DFT results

Crystal  Space group  System  Functional  Remark  Computed VBM–CBM gap [eV]
trigonal zirconium niobium chromium nitride Zr$_2$Nb$_3$CrN$_6$  #156  -  HSE06  -  0.00
Fe₄LuBaO₇  I4̄, #82  -  r2SCAN  -  0.00
tetragonal CuHfSiP  #129  -  HSE12  -  0.00
CoPd4Ni2Au  P4mm  -  HSE06  -  0.00
δ-Al$_3$Pd$_2$  -  applied [0001]–[11$\bar{2}$0] shear of +3.38%  HSE12  -  0.00
ScTa2Ga4  I4/mmm  +1.5% biaxial strain in the (001) plane  HSE06  -  0.00
rhombohedral rubidium silver fluoride RbAgF$_6$  #166  -  LDA  -  1.68
AtBr2Cl  Cmc21  -  HSE06+D3  doubtful: it relaxed to a cell whose proportions differ from the given one's by over 8%  2.28
BiCrCl6  C2  on the lattice of BiCrBr6  r2SCAN+rVV10  -  2.22
orthorhombic strontium manganese lead silicide Sr$_2$Mn$_4$PbSi$_3$  #38  lattice parameters set to Sr$_2$Mn$_4$Si$_3$Ge values  HSE06  -  0.00
monoclinic C$_5$F$_2$BrI$_2$N  #14  -  HSE06+D3(BJ)  -  4.09
Hf2ZrNi4As4  I-42m  on the lattice of Hf2ZrNi4Sb4  HSE06  -  0.83
rhombohedral magnesium vanadium nitride MgVN$_2$  #166  FM spin arrangement  HISS  doubtful  1.42
rhombohedral V-Cr-Ru compound V$_2$Cr$_3$Ru  #166  -  r2SCAN+SOC  -  0.00
tetragonal cerium manganese copper germanide CeMnCuGe$_2$  #119  -  r2SCAN+SOC  -  0.00
trigonal As$_2$WTe$_3$  #164  -  rev-vdW-DF2  -  0.00
monoclinic Fe-Ga compound Fe$_5$Ga  #12  FM spin arrangement  HSEsol  -  0.00
triclinic C$_6$H$_4$BrNO$_2$  #2  at p = 1.5 GPa  LDA  -  2.94
C16H4I4N4  P-1  at 1.5 GPa  HSE06+D3(BJ)  -  1.78
tetragonal HgBeSi$_2$As$_4$  #82  -  PBEsol  -  0.94
orthorhombic Ba-Ag-Pd compound BaAg$_2$Pd  #63  -  HSE06  -  0.00
rhombohedral Sb$_8$Te$_3$  #166  -  vdW-DF-cx  -  0.00
tetragonal La-Hg-Ga-Al compound LaHgGa$_2$Al$_4$  #123  -  vdW-DF-C09  -  0.00
monoclinic GaCuSiSe$_4$  #5  -  B1WC  -  2.56
SnGe2  P6222  -  SCAN  -  0.00
monoclinic C$_5$RuSe$_5$  #15  -  HSE06  -  1.79
trigonal Al$_4$In$_2$As$_5$Sb  #156  -  HSE06  -  1.15
MgCdZn4Te6  P3m1  -  PBE0-1/3  -  3.07
CBr3F3Si  C2/m  on the lattice of CCl3F3Si  r2SCAN+SOC  -  5.04
Y6NiGe2  P-62m  +2% biaxial strain in the (10-10) plane, other dimensions held  PBEsol  -  0.00
Ba2HfZrF12  C222  +1.5% biaxial strain in the (100) plane, other dimensions held  M08-SO  -  12.22
Sc5InN6  P2/m  -  HSEsol  -  1.50